DFT results

Y₂NiIn (P4/mmm), (110) face, 9.6-Å-thick slab by DFT (PBEsol) → surface formation energy 1.02 J m⁻²
Sr₂FeMoO₆ (I4/m), (100) face, 5.5-Å-thick slab by DFT (PBEsol) → surface formation energy 0.94 J m⁻²
ScWN₃ (P2₁/m), (010) face, 5.2-Å-thick slab by r2SCAN meta-GGA → surface formation energy 1.65 J m⁻²
Sc₂Te₃ (Fddd), (001) face, 6.1-Å-thick slab by r2SCAN meta-GGA → surface formation energy 0.42 J m⁻²